Computed values

The (010) face of MnCa5P4 (space group Cm, No. 8) (film 8.1 angstroms in thickness) was studied in HSE06 hybrid DFT (remark: not the ground state), where its calculated band gap equals 0.54 eV.
potassium hydrogen sulfide (KHS) (space group Pmc21, No. 26) was studied in DFT (PBEsol), where its onset of the high-absorption region (α ≥ 10/μm) equals 5.016 eV, its reflectance (589 nm) equals 6.316 %, its n at 589 nm equals 1.671, its absorption index k at 589 nm equals 0.000, its n at 193 nm equals 1.843 and its absorption index k at 193 nm equals 1.104.
Within HSE06 hybrid DFT, the (110) face of CoCrTi2 (space group P4/mmm, No. 123) (film 4.2 angstroms in thickness) is found to have a DOS within ~0.2 eV of E_F of 0.614 states/eV per atom.
Neutral V_Se in a sheet of TaHf2Se6 (36-atom supercell, elemental reference states) was studied in MACE-MPA-0 (machine-learned potential), where its defect formation enthalpy ΔH_f equals 2.74 eV.
Pt_Ta (site 1 of 2) in 6R-tantalum diselenide (substitution level 1/8) was studied in optB88-vdW, where its DOS within ~0.4 eV of E_F equals 0.531 states/eV per atom.
Within DFT (PBEsol), a neutral Zn vacancy (site 3 of 3) in CaAg2Zn9 (space group C2/m) (36-atom cell, from the pure elements) (remark: doubtful: a label or description may not fit the structure that was computed) is found to have a defect formation enthalpy ΔH_f of 0.26 eV.
GaPdMg (space group P-62m, No. 189) was studied in r²SCAN+SOC, where its DOS within ~0.2 eV of E_F equals 0.328 states/eV per atom.
Within DFT (PBEsol), neutral C_i in CuPtBa2Sb2 (space group P-6m2, No. 187) (24-atom supercell, elemental reference states) is found to have a defect formation enthalpy ΔH_f of 3.14 eV.